Calculated properties

non-crystalline In–Ga–Zn oxide with [In]:[Ga]:[Zn] = 1:4:1, Zn atom (bonded to 5 O; 2.66 Å from the defect) at an O vacancy holding two H (charge +2; as one H on metal and a hydroxyl; the missing O was bonded to 3 Ga and 1 Zn; nearest metals Ga at 1.8 Å, Ga at 2.0 Å, Ga at 2.4 Å, Zn at 2.7 Å and Ga at 3.5 Å) | LAK on r2SCAN geometries (remark: such values missed their lab check; a learned potential made the glass) | ⁶⁷Zn NQCC (C_Q): -28.9 MHz
SiH(CH3)3* → Si(CH3)3* + H* on Ru(0001) already carrying 5.9 × 10¹⁴ CH3/cm², simulation cell of 1.02 nm² in the surface plane | harmonic transition-state theory on optB88-vdW//rev-vdW-DF2 (remark: the same calculation in rev-vdW-DF2 missed its lab check on clean surfaces' barriers; an adsorbed state may be short-lived; may be too fast, as any rise to the separated fragments isn't counted) | log10 k_f(200 °C) in s⁻¹: 7.8 | log10 k_f(300 °C) in s⁻¹: 8.4 | log10 k_f(400 °C) in s⁻¹: 8.8
CuZn (space group Pm-3m), cleavage on the (110) plane, cut between atomic planes 2.06 Å apart, with Cu and Zn outermost on both sides | RPBE on rescaled r2SCAN geometries (remark: not checked against measurements) | relaxed work of separation W_sep in the 1×1 surface cell (both surfaces combined): 1.85 J m⁻² | unrelaxed cleavage energy (total for both faces): 1.895 J m⁻² | maximum traction under rigid separation (estimated at the r2SCAN peak-traction opening): 14.5 GPa
W on Hf's site near the interface of amorphous HfO2 on amorphous SiO2, 0.3 Å into the amorphous HfO2 from interface 2, at a site bonded to 7 O | TASK (remark: one site in one model; not converged with the cell's size; the same calculation in HSE06 missed its lab check) | disproportionation energy U_eff for 2 D^q → D^(q+1) + D^(q−1), q = +1: 0.62 eV | disproportionation energy U_eff for 2 D^q → D^(q+1) + D^(q−1), q = 0: 1.36 eV
near-interface C_O with added F in a-SiO2/a-InGaZnO4 (model 2), within non-crystalline InGaZnO4, 1.9 Å from interface no. 1 | HSE06 (remark: one site in one model; includes a wider rearrangement of the stack; an unsure charge correction; its depth differs with its charge; not checked against measurements) | binding energy of F relative to interstitial F at 7.0 Å into the amorphous InGaZnO4, positive for bound, E_F at the a-InGaZnO4 VBM: 1.10 eV | energy to release F to an interstitial site 7.0 Å into amorphous InGaZnO4, Fermi level at mid-gap of amorphous InGaZnO4: 1.10 eV | F dissociation energy to interstitial F 7.0 Å into a-InGaZnO4, E_F at the CBM of a-InGaZnO4: 1.10 eV
w-AlN, Hf_Al-Zn_Al associate, charge +1, spin 1/2, about Cs symmetry, nucleus: Al with 4 N at 1.89 to 1.90 Å, 2.89 Å from the atom with the most spin | r2SCAN on HSE06 geometries | ²⁷Al quadrupolar coupling constant: 1.53 MHz | spin density integrated over the atom's Voronoi cell: -0.003 electrons
decomposition of SiH3CH3* to SiH2CH3* + H* over silicon-terminated C54 TiSi2(111) with additional preadsorbed silicon (8.8 atoms/nm²), simulation cell of 1.36 nm² in the surface plane | harmonic transition-state theory on r2SCAN+rVV10//rev-vdW-DF2 (remark: the same calculation in rev-vdW-DF2 missed its lab check on clean surfaces' barriers) | log10 k_f(200 °C) in s⁻¹: 3.3 | log10 k_f(300 °C) in s⁻¹: 4.8 | log10 k_f(400 °C) in s⁻¹: 5.8 | log10 of the reverse reaction rate per site in s⁻¹ at unit coverages and 300 °C: -1.2 | log10 of the fraction of gas-phase collisions with the surface that lead to reaction at 300 °C: -7.7
clean diamond(001)-2×1, neutral S atom on C's site, 1.01 nm² cell | RPBE//r2SCAN+rVV10 (remark: r2SCAN+rVV10 missed its lab check; a carrier lies partly on the slab's underside; its electronic state is in doubt; the reference's carrier lies at the surface, so it depends on that one's depth) | segregation energy from the ninth to the top atomic layer, negative if favourable: -9.88 eV | segregation energy from the ninth to the third atomic layer (between the dimer rows), negative if favourable: -3.62 eV | segregation energy from the ninth to the third atomic layer (under a dimer row), negative if favourable: -3.58 eV | ΔE_seg (L9 → L4, trough site between dimer rows), <0 favourable: -2.69 eV | segregation energy from the ninth to the fourth atomic layer (under a dimer row), negative if favourable: -1.67 eV | ΔE_seg (L9 → L6), <0 favourable: -0.74 eV
gaseous WO2(NEtMe)2, name: bis(ethylmethylamido)dioxotungsten | G0W0@ωB97X-D3(BJ)//ωB97X-D3(BJ) (remark: not checked against measurements) | binding energy of occupied level 1 counted down from the HOMO, degenerate levels counted once: 8.5 eV | binding energy of occupied level 2 counted down from the HOMO, degenerate levels counted once: 9.7 eV | binding energy of occupied level 3 counted down from the HOMO, degenerate levels counted once: 10.4 eV | binding energy of occupied level 4 counted down from the HOMO, degenerate levels counted once: 10.8 eV | binding energy of occupied level 5 counted down from the HOMO, degenerate levels counted once: 11.9 eV | binding energy of occupied level 6 counted down from the HOMO, degenerate levels counted once: 12.2 eV
non-crystalline In–Ga–Zn oxide with [In]:[Ga]:[Zn] = 3:2:1, O atom (bonded to 3 In and 1 Zn; 3.00 Å from the defect) at interstitial H (charge +1; as a hydroxyl; nearest metals Zn at 2.4 Å, Ga at 2.5 Å, Zn at 2.5 Å, In at 2.9 Å and In at 3.1 Å) | LAK on r2SCAN geometries (remark: such values missed their lab check; a learned potential made the glass; the sign means little, as η is near 1) | C_Q (e²qQ/h) of ¹⁷O: -2.20 MHz
C-type Y2O3, Hf_Y-N_O associate, most stable geometry for each charge state | HSE06 (remark: its two charges lie on unlike sites or axes; not checked against measurements) | charge-state transition level (+/0) referenced to the VBM: 2.05 eV | pressure coefficient of the (+1/0) transition level relative to the valence band maximum: -4 meV/GPa | rate of change with pressure of E_C − E_T for the (+1/0) level: 33 meV/GPa
wz-AlN:Mg,Hf with 16.7% Mg and 16.7% Hf as percentages of all cation sites, ε = +2% (biaxial), (0001) film, Al32Mg8Hf8N48 SQS supercell, collective wurtzite-to-wurtzite inversion via the layered-hexagonal geometry | LDA (remark: not checked against measurements) | polarization switching barrier: 102.4 meV per formula unit | energy of the polarization-reversed state with respect to the starting state, for a fixed dopant arrangement: -6.7 meV per formula unit | ferroelectric polarization P_s along c, half of the total reversal 2P_s: 101.1 μC/cm2
W (space group Im-3m), ordered alloy with Li on 1 of 16 W sites, neutral W15Li cell of symmetry Pm-3m, in tension along [100], other stresses relaxed | r²SCAN | strain energy at 15% tensile strain: 264.3 meV/atom | strain energy at 17.5% tensile strain: 326.3 meV/atom
aqueous conversion of [Hf(C6H4O2)(H2O)6]²⁺ (dodecahedral, singlet, ligand bound by 2 phenolic O) to [Hf(C6H5O2)(OH)(H2O)5]²⁺ (dodecahedral, singlet, ligand bound by 1 phenolic O and 1 phenolic OH, protonated at coordinated phenolic O), balanced by liquid water; ligand, in any protonation state: catecholate | ωB97M-V/SMD//B3LYP-D4 with 12 explicit outer waters and a learned potential's vibrations (remark: not checked against measurements; unsure by about 10 kJ/mol) | standard Gibbs free energy change at 25 °C: 10.0 kJ mol⁻¹
6-atom niobium cluster on the (100) surface of copper, most stable configuration found, no reaction with the surface | RPBE (remark: the same calculation in r2SCAN+rVV10 missed its lab check) | energy gain per atom on clustering of isolated adatoms (positive if clustering is favorable): 1.92 eV | energy cost of splitting off one atom as an isolated adatom: 2.54 eV | energy per atom relative to the bulk metal: 1.24 eV | E_b/n relative to isolated gas-phase atoms (positive = bound): 5.15 eV | fragmentation energy, N → 4 + 2 atoms, both fragments adsorbed: 1.55 eV | fragmentation energy, N → 3 + 3 atoms, both fragments adsorbed: 2.35 eV
hydroxylated monoclinic ZrO2(-111), with 4.5 bridging OH per nm², Cl atom (bonded to Si) of intact adsorbed SiCl4, coverage 0.75 per nm² | HSE06 ΔSCF on r2SCAN+rVV10 geometries (remark: not checked against measurements; partly dissociated, with a bond stretched by over 18%; a bond of the surface opens) | Cl 2p3/2 XPS chemical shift referenced to the Cl atom bonded to Si in the free SiCl4 molecule: -3.47 eV
the reaction Hf(N(CH3)2)3(NH)* → Hf(HN(CH3)2)(N(CH3)2)2N* on Hf/N-terminated HfN(100) | harmonic transition-state theory on rev-vdW-DF2 (remark: this method missed its lab check on barriers) | log10 k_f(200 °C) in s⁻¹: -5.7 | log10 k_f(300 °C) in s⁻¹: -2.7 | log10 k_f(400 °C) in s⁻¹: -0.6 | base-10 logarithm of the reverse reaction rate constant in s⁻¹ at 300 °C: 5.6
alpha-Al2O3 (space group R-3c), interstitial Ag, charge 0, spin 1/2, about C3 symmetry | PBEsol on HSE06 geometries (remark: this charge is never the stable one) | sum of Ag atomic spin populations: 0.17 electrons | sum of Al atomic spin populations: 0.32 electrons | sum of O atomic spin populations: 0.51 electrons
rutile GeO2 (space group P42/mnm), Hg on Ge's site, charge +1, spin 1/2, about D2h symmetry, nucleus: Ge with 6 O at 1.84 to 1.92 Å, 2.96 Å from the atom with the most spin, mean of 2 alike | r2SCAN on HSE06 geometries (remark: the isotropic part lacks core polarization) | a_iso(⁷³Ge): 2.46 MHz | uniaxial part (A∥ − A_iso)/2 of the Ge-73 hyperfine tensor: -0.04 MHz
zinc-blende GaP (space group F-43m), Cl on P's site, charge 0 | r²SCAN | net Bader charge of one gallium atom located 4.3 Å from the centre of the defect: 0.79 e | ⟨q_Bader⟩ over 2 P atoms at 4.6 Å from the defect centre: -0.80 e
a single Mo adatom at an A step (with a square microfacet) of Ag(111) | PBEsol (remark: the adatom is metastable, as it's lower once it enters or rearranges the surface) | adatom energy at the step bottom relative to the terrace: -0.828 eV
NH2 adsorbed on 4H-SiC(000-1), with one H on each top C atom, coverage 1.02 per nm², intact | r2SCAN+rVV10 (remark: at best metastable, as a reacted form is lower in r2SCAN+rVV10; a bond of the surface opens) | q_ads (Bader, net): -0.81 e | adsorption-induced change in vacuum level, ΔE_vac: 0.12 eV | absolute Hirshfeld spin moment of the adsorbate: 0.00 μ_B
HfC (space group Fm-3m), vacancy-mediated migration of zinc, Hf-substitutional, in a pair with V_Hf, rich limits at Δμ_i = 0 or zero vacancy formation energy, whichever is reached first, without other compounds | PBEsol on r2SCAN geometries (remark: the same calculation in r2SCAN missed its lab check; diffusion in real samples may be far faster) | activation energy of diffusion with equilibrium vacancies, Hf-rich: 11.05 eV | activation energy of diffusion with equilibrium vacancies, C-rich: 9.83 eV
abstraction reaction Nb(CH3)3Cl2 + NH2 → Nb(CH2)(CH3)2Cl2 + NH3 in the gas phase | ωB97M-V//ωB97X-D3(BJ) | κ_Eckart (highest TS, 100 °C): 7.7 | κ_Eckart (highest TS, 200 °C): 3.5 | κ_Eckart (highest TS, 300 °C): 2.4 | κ_Eckart (highest TS, 400 °C): 1.9
rock-salt MgO with 1 Zr for Mg and 1 Mg vacancy in 16 formula units, lowest arrangement found, stress-free, space group I4/mmm, pseudocubic axes a ≤ b ≤ c, single domain at 0 K and fixed strain | LDA (remark: not checked against measurements; r2SCAN+rVV10 misses the rise in permittivity seen in real (Be,Mg)O films) | dielectric constant along c between fields of ±1 MV/cm: 11.4 | field-induced polarization at 1 MV/cm along the c axis: 0.92 μC/cm2 | stored energy density ∫E dP from 0 to 1 MV/cm along c: 0.46 J/cm³
transformation of H2O2 plus Ge(OH)(OGeH3)3 into Ge(OH)(OOH)(OGeH3)2 plus GeH3(OH) under aqueous conditions, un-ionized molecules at 1 M in pure water, without explicit solvation | PBE0-D3(BJ)/SMD//B3LYP-D4 (remark: checked against only a few measurements) | Gibbs free energy of reaction at 25 °C: 16.4 kJ mol⁻¹
B–O bond breaking by HF2⁻(aq) in the B(OH)2-OSi(OH)3 cluster model of borosilicate glass, 1 extra explicit H2O, 1 M etchant, associative mechanism | r2SCAN-D4/SMD//B3LYP-D4 (remark: this method missed its lab check; with so few waters the separated reactants lie too high, so the etchant seems too reactive) | Gibbs free energy of association of the separated reactants into the reactant complex at 25 °C: -7.3 kJ mol⁻¹ | relative Gibbs energy of TS1 (B-F bond forming and H transfer, 25 °C, separated reactants taken as zero): 25.8 kJ mol⁻¹ | free energy of the adduct intermediate relative to the isolated reactants at 25 °C: -8.1 kJ mol⁻¹ | free-energy change from the separated reactants to the second transition state (B–O bond scission accompanied by hydrogen transfer) at 25 °C: 37.0 kJ mol⁻¹ | product-complex free energy at 25 °C, referenced to the free reactants: -25.2 kJ mol⁻¹
gaseous AuMe(NH3), name: ammine(methyl)gold | binary-encounter-Bethe (BEB) theory on G0W0 levels//ωB97X-D3(BJ) (remark: not checked against measurements) | total electron-impact ionization cross section at 70 eV: 15.0 Å² | total electron-impact ionization cross section at 100 eV: 14.5 Å² | total electron-impact ionization cross section at 200 eV: 11.6 Å² | total electron-impact ionization cross section at 500 eV: 6.84 Å² | total electron-impact ionization cross section at 1000 eV: 4.16 Å²
Zn2SnO4 (P4122) with Ti on 25% of the Sn sites (3.1×10²¹ cm⁻³), periodic array of neutral dopants, at the undoped r2SCAN lattice | r²SCAN (remark: not checked against measurements) | mean normal strain (ε_xx + ε_yy + ε_zz)/3 on freeing the cell: -0.524 % | relative change in lattice parameter c on relaxing the cell: -0.654 % | relative change in lattice parameter perpendicular to c at zero stress: -0.459 % | fractional lattice constant change divided by dopant number density: -1.70 Å³ | theoretical E_g(strained) − E_g(unstrained) for the dopant-induced lattice strain alone: 0.069 eV
β-ZrF4(100) with one added ZrF4 unit, reaction ZrI2* + 2 F* → ZrF2I2(g) at the added Zr atom (originally bonded to 6 F), 1.54 nm² cell | rev-vdW-DF2//r2SCAN+rVV10 (remark: not checked against measurements) | energy required for desorption of the etch product: 1.28 eV
α-quartz SiO2 (space group P3221), Ir_Si, charge -1, spin 1, about C2 symmetry, nucleus: O with 2 Si at 1.59 to 1.61 Å, 4.35 Å from the atom with the most spin, mean of 2 alike | HSE06 | smallest-magnitude principal value of the ¹⁷O hyperfine tensor: -0.38 MHz | ¹⁷O A-tensor eigenvalue of intermediate magnitude: -0.45 MHz | ¹⁷O principal hyperfine coupling constant (largest in magnitude): -0.93 MHz | core correction A_1c to the ¹⁷O Fermi-contact hyperfine coupling: 0.06 MHz
antiferrodistortive SrTiO3, Ir_Ti, charge 0, spin 1/2, about C1 symmetry, nucleus: O with 1 Ir at 1.95 Å, 1 Ti at 2.00 Å and 3 Sr at 2.65 to 2.77 Å, 1.95 Å from the atom with the most spin | r2SCAN on HSE06 geometries (remark: some of the distortion may be the host's own; in a test radical the isotropic part was over 25% off the all-electron value) | isotropic hyperfine parameter a for ¹⁷O: -12.4 MHz | anisotropic ¹⁷O hyperfine coupling constant b (A∥ = a + 2b): -15.6 MHz